Simulation summary

HSE06 hybrid DFT gives P on Si's site next to vanadium (V, which isn't a vacancy) on Si's site in 4H-SiC (P63mc) (4H polytype, charge +1, spin 1/2, on the quasi-cubic site of Si and the quasi-cubic site of Si, about C1 symmetry, nucleus: C with 3 Si at 1.87 to 1.89 Å and 1 V at 1.95 Å, 1.95 Å from the atom with the most spin) a ¹³C hyperfine A-tensor eigenvalue closest to zero of -17.2 MHz, a ¹³C hyperfine principal value A2 (intermediate in magnitude) of -19.5 MHz, an A(¹³C) principal value (largest in magnitude) of -21.0 MHz and a core-polarization correction to the ¹³C Fermi-contact hyperfine coupling of 4.45 MHz.